## O_i point defect near the interface of a-HfO2 on a-InGa3Zn2O8, 2.5 Å into the amorphous HfO2 from interface 1, bonded to 2 Hf + 1 O at charge +2, bonded to 3 Hf + 1 Zn at charge -2
DFT (r2SCAN) results
remark: one site in one model; a metastable level in HSE06; the glass itself may hold the carrier; includes a wider rearrangement of the stack; the defect moves or rebonds away from this site; the same calculation in HSE06 missed its lab check
transition level above valence band of amorphous InGa3Zn2O8 (-1/-2): 1.29 eV

## an O vacancy with added N near the interface of amorphous Al2O3 on amorphous InGa3Zn2O8, 5.2 Å into the amorphous Al2O3 from interface 1
hybrid DFT (HSE06) results
remark: one site in one model; a metastable level; includes a wider rearrangement of the stack; this method missed its lab check
transition level above valence band of amorphous InGa3Zn2O8 (+4/+3): 1.06 eV
transition level above valence band of amorphous InGa3Zn2O8 (+3/+2): 1.88 eV
transition level above valence band of amorphous InGa3Zn2O8 (+2/+1): 1.67 eV